## solid MgF₂ (P42/mnm), etch reaction MgF2(s) + CF3COOH(g) → MgF(CF3COO)(g) + HF(g)
ωB97M-V//r2SCAN+rVV10 results
remark: only r2SCAN+rVV10 has a lab check's verdict
total reaction energy per atom removed: 3.75 eV

## atomic H on CO-precovered Ir(111) (3.9 CO/nm²), 1.03 nm² of surface per periodic cell
r2SCAN+rVV10//rev-vdW-DF2 results
remark: the same calculation in rev-vdW-DF2 missed its lab check on clean surfaces
E_f [reference species: H₂(g)]: -0.50 eV
ΔΔE_ads vs. clean surface (positive = weaker binding): 0.12 eV

## an extra Ni atom in amorphous MgAl2O4, charge +2, mean over cells' lowest sites
r2SCAN results
remark: a learned potential made the glass
Bader charge on the Ni atom: 1.24 e
total magnetic moment: 2 μ_B

## amorphous InZnO_x (In/Zn = 2/1), O atom (bonded to 2 In and 2 Zn; 2.85 Å from the defect) at an O vacancy (charge +2; the missing O was bonded to 3 In and 1 Zn; nearest metals In at 2.3 Å, In at 2.3 Å, In at 2.6 Å, Zn at 2.7 Å and In at 3.3 Å)
HSE06 on r2SCAN geometries results
remark: such values missed their lab check; a learned potential made the glass; includes a lasting rearrangement of the glass
¹⁷O QCC (C_Q): -2.18 MHz

## monoclinic HfO2 (P21/c), Si on Hf's site next to W on Hf's site, net spin 1 μB at charge +1 and 2 μB at charge 0, in a metastable form at charge +1
r2SCAN + one-dimensional multiphonon theory with HSE06 coupling results
remark: the carrier changes its orbital on the way; other routes probably dominate; such values missed their lab check badly, and real capture can be far faster
direct MPE electron capture cross section at 300 K (initial charge +1): 7.1e-21 cm²

## a-InGaZnO (In:Ga:Zn = 2:1:1), 21 O atoms (those within 4 Å of the defect) at an O vacancy with one H 3.7 Å away (charge -1; as H on metal; the missing O was bonded to 1 In, 1 Ga and 1 Zn; the metals nearest to the vacant site are In at 2.2 Å, In at 2.6 Å, Ga at 3.3 Å, Zn at 3.6 Å and Ga at 3.8 Å)
r2SCAN results
remark: not checked against measurements; a learned potential made the glass; it may ionize in a larger cell; metals trap two of the electrons, and in HSE06 such forms are almost never as stable as charge +1; includes a lasting rearrangement of the glass; without the cell's charged background, about 0.2 eV higher per unit of positive charge
mean initial-state chemical shift in O 1s binding energy with respect to the same sites in the defect-free host: -0.07 eV

## SiH(CH₃)₃* → Si(CH₃)₃* + H* on Ru(0001) at an hfac precoverage of 1.3 nm⁻², 1.59 nm² cell, hfac: hexafluoroacetylacetonate
harmonic transition-state theory on r2SCAN+rVV10//rev-vdW-DF2 results
remark: the same calculation in rev-vdW-DF2 missed its lab check on clean surfaces' barriers; any barrier to entering the layer is left out; no saddle was found on the path; may be too fast, as any rise to the separated fragments isn't counted
base-10 logarithm of the reaction probability per incident gas molecule at 300 °C, if not blocked by the layer: 0.0

## the reaction Sc(Me-amd)Cp2(g) + 4 [Al(CH3)2Cl]2(g) → Al3Sc(s) + AlCp(g) + 4 Al(CH3)Cl2(g) + 19/2 C2H4(g) + 2 HCN(g) + 5 H2(g), Me-amd: N,N'-dimethylacetamidinate
RPBE//rev-vdW-DF2 results
remark: this method missed its lab check, putting depositions too far uphill
reaction energy from total electronic energies: 15.88 eV
thermodynamic driving force as ΔG of reaction at 200 °C, each gas at 1 bar: 3.62 eV
thermodynamic driving force as ΔG of reaction at 300 °C, each gas at 1 bar: 1.38 eV
thermodynamic driving force as ΔG of reaction at 400 °C, each gas at 1 bar: -0.82 eV

## an O vacancy with added 2 H near the interface of amorphous ZrO2 on amorphous Al2O3, 0.1 Å into the amorphous Al2O3 from interface 1
HSE06 results
remark: one site in one model; includes a wider rearrangement of the stack; a lower structure may be missing; the passivant doesn't stay bonded at the defect; not checked against measurements
Eb (positive = bound) vs. 2 isolated interstitial H atoms 4.7 Å into a-Al₂O₃, EF at the VBM of a-ZrO₂: 0.26 eV
H binding energy, positive when bound, referenced to 2 separate H_i 4.7 Å into a-Al₂O₃, EF at mid-gap of a-ZrO₂: 0.26 eV

## shorted FeCAP made of (001)-oriented Pca21 HfO₂ and W(110) electrodes, 8 cation planes thick, bcc W strained to fit the film, abrupt single-domain model, polarization counted from cubic fluorite, with 1 O removed for each outermost cation at its top interface, polarized away from the top interface, planes counted from the interface that the polarization points away from
r2SCAN+rVV10 results
remark: not checked against measurements
mean net Bader charge on the cations of cation layer 7: 2.65 e
mean net Bader charge on the cations of cation layer 8: 2.28 e

## bond-breaking attack by aqueous OH⁻, with N(CH₃)₄⁺ present, on the Si–O bond of the low-k SiOCH model cluster Si(OSiH₃)(CH₃)₂–OSiH₃, with 3 extra water molecules treated explicitly, 1 mol L⁻¹ preassembled etchant, via an associative pathway
PBE0-D3(BJ)/SMD//B3LYP-D4 results
remark: this method missed its lab check; the change with temperature is unreliable
base-10 logarithm of the per-bond Eyring rate in s⁻¹ at 80 °C and a pre-associated etchant concentration of 1 mol L⁻¹: 1.6

## NH₂/NH-terminated β-Si₃N₄(0001) (6.0 NH₂ nm⁻², 6.0 NH nm⁻²), band of the twist of NH2 bonded to Hf and Si (mixed with the wag of NH2 bonded to Hf and Si; 2 modes per cell) at the reacting site after the step N-H* + HfCl4 → N-HfCl3* + HCl, cell covering 1.5 square nanometres
r2SCAN+rVV10 results
remark: such values missed their lab check in r2SCAN+rVV10; the product may have lower forms
lowest harmonic frequency in the band: 963 cm-1
position of the band's highest-lying mode in the harmonic approximation: 978 cm-1

## niobium (Im3̄m, #229), Zn on Nb's site at the 1/2⟨111⟩ 71° mixed dislocation, 1/2⟨111⟩(110) slip system, dislocation line along ⟨111⟩, one defect every 8.5 Å along the dislocation
PBEsol results
remark: the same calculation in r2SCAN missed its lab check in other metals
defect–dislocation interaction energy, with attraction counted as positive: 0.41 eV

## amorphous As2Se3, one CH4 molecule, at one cell's lowest site, centred 2.97 Å from the nearest atom of the undisturbed glass, closest contact H to Se 2.78 Å, at rest
r2SCAN+rVV10 results
remark: a learned potential made the glass
13th highest harmonic vibrational wavenumber of the guest in the rigid glass: 160 cm-1
14th highest harmonic vibrational wavenumber of the guest in the rigid glass: 130 cm-1
15th highest harmonic vibrational wavenumber of the guest in the rigid glass: 120 cm-1

## O vacancy in a stack of monoclinic HfO₂(001) sandwiched between TiN(111) electrodes, interface #2, 7.3 Å from the electrode's outermost atomic layer, in the monoclinic phase of HfO₂, CN = 3 (Hf), 6.3×10¹³/cm²
r2SCAN results
remark: one site in one model; not checked against measurements
defect formation energy at the electrode Fermi level, referenced to O₂ molecules: 6.78 eV
scavenging reaction energy, this site's O to an inner N site of the electrode with the N pushed interface-ward or into the interface, negative if favorable: 6.71 eV
ΔE_scav for O from this site into a N vacancy already present in the electrode (< 0 favourable): 1.94 eV
ΔE(O: this site → nearer interface), negative if favorable: 1.09 eV

## monoclinic zirconia, F_O-La_Zr associate, charge state 0, at the O site coordinated by 3 Zr at 2.05–2.16 Å
r2SCAN results
Bader charge on a single O atom at 3.0 Å from the defect centre: -1.31 e
Bader charge on a single O atom at 3.2 Å from the defect centre: -1.36 e
Bader charge on a single O atom at 3.3 Å from the defect centre: -1.35 e
Bader charge on a single O atom at 3.5 Å from the defect centre: -1.35 e
Bader charge on a single O atom at 3.6 Å from the defect centre: -1.30 e
Bader charge on a single Zr atom at 3.7 Å from the defect centre: 2.64 e

## sulfur vacancy with an added hydrogen atom near the interface of amorphous HfO₂ deposited on monolayer MoS₂, z = 1.5 Å into the MoS₂ monolayer, with z = 0 at interface 1
HSE06+D3(BJ) results
remark: one site in one model; the passivant doesn't stay bonded at the defect; a broken-symmetry spin state; its depth differs with its charge; this method missed its lab check
isotropic part of the 95Mo hyperfine tensor at the atom with the largest spin, charge state 0: 40.7 MHz

## gallium nitride, Be_Ga-In_Ga associate, charge 0, spin 1/2, about C1 symmetry, nucleus: N with 4 Ga at 1.95 to 1.96 Å, 2.98 Å from the atom with the most spin
HSE06 results
Np↑ − Np↓ in the atom's PAW sphere: 0.033 electrons

## the reaction CH2CH(CH2)NH2* → CH2CH(CH2)NH* + H* on Al-terminated NiAl(100)
optB88-vdW//rev-vdW-DF2 results
remark: the same calculation in rev-vdW-DF2 missed its lab check
Ea from the adsorbed reactant: 1.20 eV

## first transition state for cleavage of the Si–Ge bond in the SiGe cluster model SiH₂(GeH₃)-GeH₃ by HF₂⁻ in aqueous solution, 6 further explicit waters, etchant at 1 mol/L, associative path; at this point: Si-F forms
ωB97M-V/SMD//B3LYP-D4 results
WBI of the Si–Ge bond to the leaving group: 0.98
IAO charge on the central Si atom: 0.46 e
IAO charge on the leaving Ge: 0.20 e
Wiberg index of the developing Si···F bond: 0.17

## bare β-Ga2O3(010), B atom (in B2H5; bonded to 4 H and B) of reacted B2H6 (split into B2H5 (on O) and H (on Ga)), coverage 0.73 per nm²
r2SCAN+rVV10 results
remark: the surface is metastable, as it has a lower form; other products may be lower
smallest bond length d(B–H): 1.19 Å
maximum B–H bond length: 1.29 Å
d(B–B): 1.75 Å
height above the topmost non-hydrogen atom of the adsorbate-free surface: 2.9 Å

## product complex of Sb(N(CH₃)₂)3 + HI → Sb(N(CH₃)₂)2I + HN(CH₃)₂ (gas-phase protolysis), singlet state
ωB97X-D3(BJ) results
H-N bond distance (bond that forms during the reaction): 1.01 Å
Mayer bond order for the hydrogen–nitrogen bond established in the course of the reaction: 0.96

## ruthenium aluminide (Pm3̄m, #221), Re diffusion by exchange with a vacancy, Re substituting for Ru together with an Ru vacancy as the initial state, whose lowest-energy solute-vacancy complex places Re on an Al site
PBEsol on r2SCAN geometries results
remark: the same calculation in r2SCAN missed its lab check; an upper bound
diffusion activation energy at constant vacancy concentration: 2.29 eV

## vacancy of Sn beside an adatom of H in free-standing monolayer 1T-SnS2
HSE06 results
remark: such sites, shapes and spins missed their lab check
elevation of the hydrogen atom above the sheet's outer plane of atoms with charge +1: 0.97 Å
Bader charge of H for the defect in charge state +1: 0.03 e
total spin magnetization for charge state 0: 1 μ_B
d(H–S) to the nearest neighbour at q = 0: 1.35 Å
elevation of the hydrogen atom above the sheet's outer plane of atoms with charge 0: 0.92 Å
Bader charge of H for the defect in charge state 0: 0.02 e

## a-InGaZnO (In:Ga:Zn = 2:1:2), O atom (bonded to 3 In; 2.59 Å from the defect) at an O vacancy holding two H (charge 0; as two H on metals; the missing O was bonded to 3 In and 1 Zn; nearest metals In at 2.0 Å, Zn at 2.1 Å, In at 2.2 Å, In at 2.3 Å and Zn at 3.6 Å)
HSE06 on r2SCAN geometries results
remark: such values missed their lab check; a learned potential made the glass
¹⁷O QCC (C_Q): 4.40 MHz

## α-cristobalite SiO₂(101), reconstructed and bearing NH₂, with 4.9 HCl nm⁻² adsorbed, simulation cell with a 1.63 nm² cross-section parallel to the surface
r2SCAN+rVV10 results
remark: the surface is metastable, as it has a lower form
E_VBM − E_vac for the upper half of the slab: -7.08 eV
LUMO level of the upper half of the slab relative to vacuum: -2.14 eV

## zinc-blende CdTe (F-43m), Ge on Cd's site, charge +2, atom: Cd with 4 Te at 2.81 to 2.98 Å, 4.7 Å from the defect
r2SCAN results
ground-state q_Bader(Cd): 0.60 e
shift in the QTAIM atomic charge of Cd from its value in the defect-free crystal: 0.00 e

## amorphous In-Zn oxide (In:Zn = 5:1), O atom (bonded to 4 In at 2.08 to 2.25 Å), defect-free, quenched sample 4
r2SCAN with semicore states results
remark: such values missed their lab check; a learned potential made the glass
¹⁷O QCC (C_Q): 2.28 MHz

## OH/H-terminated Si(100)-(2×1) (one of each per dimer, all OH on the same side of the dimer row), reaction O-H* + O-SiH2(NEt2)* → (O)2SiH2* + HNEt2 (later ligand exchange; following O-H* + SiH2(NEt2)2 → O-SiH2(NEt2)* + HNEt2; the grafted Si is bonded to one O of the surface), calculated in a cell of 1.18 square nanometers
HSE06-D3(BJ)//r2SCAN+rVV10 with a CCSD(T) cluster correction results
remark: not checked against measurements; may be largely strain
energy of reaction including desorption of the gaseous product: 0.20 eV
ΔE_rxn to the adsorbed products, prior to product desorption: -0.19 eV
energy of desorption of the volatile reaction product: 0.39 eV

## bare Pt(111), ordered monolayer of C6H6O (R-OH → RO* + ½ H2, R = phenyl)
optB88-vdW on rev-vdW-DF2 geometries results
remark: this kind of calculation missed its lab check
packing density with the lowest energy per molecule among 3.75, 4.28 and 5: 3.75 molecules/nm²

## H-terminated diamond(100)-(2×1), one H per dimer atom, etch step (*C)2(*CH)CH + H2O(g) → (*C)2CH(OH) + *CH2 (H2O breaking the C-C dimer bond), computational cell spanning 1.01 nm² in the surface plane
r2SCAN+rVV10 results
remark: the saddle may be that of another motion
outward dipole moment of the cell at the TS relative to the unreacted surface: -0.63 e Å

## clean Co(0001), Cl atom (in Cl3Si; bonded to Si) of the adsorbed product of the step SiCl4 → SiCl3* + Cl*, 1.19 nm⁻² coverage
PBEsol ΔSCF on r2SCAN+rVV10 geometries results
remark: not checked against measurements; the product may have lower forms
Cl 2p3/2 BE shift (after adding the work function of the surface without adsorbates, reference: Cl attached to Si in SiCl₄ vapor): -2.70 eV